First-principles data

PBE run on Ge2IrNi7Si6 [Pm, #6], under biaxial strain of +2% in the (001) plane finished: electronic DOS in a window of about ±0.4 eV centered on the Fermi energy = 0.303 states/eV per atom, E(ε) − E(0) = 8.394 meV per atom, average in-plane normal stress (+ tensile, − compressive) = 4.997 GPa
RPBE run on Ag2AsClTl2 [Pmn21, #31], +1% [001] uniaxial strain finished: electronic DOS in a window of about ±0.4 eV centered on the Fermi energy = 0.122 states/eV per atom
PBEsol run on Au10CaHf [P6/mmm, #191] finished: electronic DOS in a window of about ±0.4 eV centered on the Fermi energy = 0.472 states/eV per atom
PBEsol run on CuInO4Sn [Pmc21, #26] (remark: doubtful) finished: electronic DOS in a window of about ±0.4 eV centered on the Fermi energy = 0.127 states/eV per atom
PBEsol run on C2SiTa [P3m1, #156], P3m1 ordering, 38% unlike pairs finished: electronic DOS in a window of about ±0.4 eV centered on the Fermi energy = 0.315 states/eV per atom, relative energy vs. P63mc ordering = -43.96 meV per atom
GFN1-xTB (tight binding) run on Pt2SSe3 [C2/m] finished: electronic DOS in a window of about ±0.4 eV centered on the Fermi energy = 0.241 states/eV per atom, relative energy vs. Pm ordering = 49.26 meV per atom
SCAN run on Be2Ru [P63/mmc, #194] finished: electronic DOS in a window of about ±0.4 eV centered on the Fermi energy = 0.588 states/eV per atom
PBEsol run on Co6Ge6Mg [P6/mmm, #191], +1% equibiaxial strain in (10-10), other strain components zero finished: electronic DOS in a window of about ±0.4 eV centered on the Fermi energy = 0.599 states/eV per atom, E(ε) − E(0) = 3.493 meV per atom, average in-plane normal stress (+ tensile, − compressive) = 4.333 GPa
WC run on C4NbTi7 [R3m, #160] finished: electronic DOS in a window of about ±0.4 eV centered on the Fermi energy = 0.563 states/eV per atom
PBE run on BNi4Y [P6/mmm, #191] finished: electronic DOS in a window of about ±0.4 eV centered on the Fermi energy = 0.566 states/eV per atom
r2SCAN run on TaW3Mo2N6 [P3m1], -0.8% biaxial strain in the (0001) plane finished: electronic DOS in a window of about ±0.4 eV centered on the Fermi energy = 0.481 states/eV per atom, E(ε) − E(0) = 3.038 meV per atom, average in-plane normal stress (+ tensile, − compressive) = -5.505 GPa
PBE+D3(BJ) run on Mo3NbS8 [Imm2, #44], under biaxial strain of +1% in the (001) plane (remark: doubtful) finished: electronic DOS in a window of about ±0.4 eV centered on the Fermi energy = 0.242 states/eV per atom